DFT results

When Mg diffusion along the coincidence interface of Al(111) with Ti-terminated TiN(111) (matched at 13:12 surface cells, rotated by 16.1°, TiN strained by -1.7% and -1.7%) is calculated with RPBE (remark: the same calculation in r2SCAN missed its lab check; an idealized interface), the E(substitutional Mg) − E(most stable Mg state there) is 0.00 eV and the ΔE(Mg_Al–V_Al) vs. the lowest-energy Mg configuration there is 0.40 eV.